First-principles data

Calculations on MgPt6Cu (Fm-3m) with SG4 (remark: doubtful) yield a DOS within ~0.2 eV of E$_{F}$ of 0.809 states/eV per atom. With r2SCAN+SOC, we obtain for CaCu$_{4}$P$_{2}$ (R$\bar{3}$m) (constrained to the CaCu$_{4}$As$_{2}$ lattice) a DOS within ~0.2 eV of E$_{F}$ of 0.155 states/eV per atom. Calculations on AcSCl (F-43m) (+1% biaxial strain in the (111) plane) with HSE12 (remark: without LO-TO splitting) yield a top zone-centre optical mode of 221 cm-1. With DFT (PBEsol), we obtain for CuCo$_{5}$ (P$\bar{6}$2m) an incompressibility of 231 GPa. With r2SCAN meta-GGA, we obtain for Cd$_{4}$SnTe$_{5}$ (Immm) a formation energy from the elements of -0.4 eV atom⁻¹. With rVV10, we obtain for Hf$_{2}$TiSeS$_{5}$ (Cm) a formation energy from the elements of -1.5 eV atom⁻¹. Calculations on Sc$_{3}$As$_{2}$Bi (P$\bar{3}$m1) with rMS-RPBEl yield a computed electronic band gap of 0.0 eV. Calculations on Ti$_{2}$MoCu (Fm$\bar{3}$m) with HSE06 hybrid DFT (remark: doubtful: it includes the strain energy of another functional's geometry) yield a formation energy from the elements of -0.1 eV atom⁻¹. With r2SCAN meta-GGA, we obtain for wurtzite boron phosphide (+0.8% [0001] uniaxial strain) a mean strain normal to the load axis of -0.031 %. Calculations on AgZnGa$_{6}$ (P4/mmm) with HSE06 hybrid DFT yield a formation energy from the elements of 0.1 eV atom⁻¹. With HSE06+BSE, we obtain for SrCa$_{2}$O$_{3}$ (P$\bar{3}$m1) a n(589 nm) with excitonic effects of 2.027. Calculations on Y$_{3}$Lu$_{5}$O$_{4}$ (C2) with SevenNet-0 (machine-learned potential) yield an average volume per atom of 19 Å3/atom. With PBEsol+DMFT, we obtain for VN$_{2}$F$_{4}$ (P$\bar{1}$) a largest lasting magnetic moment of any d shell in the paramagnetic regime of 1.954 μ_B, a maximum instantaneous local moment of a d shell of 2.162 μ_B and a QP mass enhancement of 1.010. Calculations on LiAgB$_{2}$O$_{4}$ (I$\bar{4}$) with HSE06 hybrid DFT yield a min. optical phonon freq. at Γ (imag. as negative) of 127.6 cm-1. Calculations on PdBaAs (P$\bar{6}$m2) (constrained to the LiBaAs lattice) with DFT-LDA yield a DOS within ~0.2 eV of E$_{F}$ of 0.776 states/eV per atom, a mean Fermi speed of 3.532 10⁵ m/s, a polycrystalline shear modulus in the Voigt-Reuss-Hill approximation of 26.16 GPa, a Young's modulus (Voigt–Reuss–Hill average) of 68.47 GPa, a c$_{11}$ of 104.2 GPa and a c$_{12}$ of 51.31 GPa. Calculations on Ni2AuGa (Fm-3m) with GAM (remark: without LO-TO splitting) yield a top zone-centre optical mode of 230 cm-1.